Calculated properties

Task: estimate the PBEsol result for the band of the antisymmetric N-H stretch of hydrogen-bonded NH2 bonded to two Si (one mode per cell) at the reacting site after the step N-MoF5* + NH3 → N-MoF4(NH2)* + HF (earlier: MoF6 binds at N-H and loses F as HF; one surface proton had also moved) on β-Si₃N₄(0001) with 6.0 NH₂/nm² and 6.0 NH/nm² (slab model with a cell area of 1.5 nm²) (remark: not checked against measurements; the product may have lower forms).
Answer: out-of-plane IR intensity per cell 150 km/mol

Q: What does r²SCAN give for an O atom (bonded to 2 In and 2 Zn; 3.86 Å from the defect) at an O vacancy holding one H (charge -1; as H on metal; the missing O was bonded to 1 In, 1 Ga and 1 Zn; nearest metals Zn at 2.0 Å, In at 2.1 Å, Ga at 2.2 Å, Ga at 2.6 Å and Ga at 2.9 Å) in InGaZnO₄ in the amorphous phase (remark: such values missed their lab check; a learned potential made the glass; it may ionize in a larger cell; metals trap two of the electrons, and in HSE06 such forms are almost never as stable as charge +1)?
A: The oxygen-17 quadrupolar coupling C_Q is -2.53 MHz and the quadrupole asymmetry parameter η is 0.07.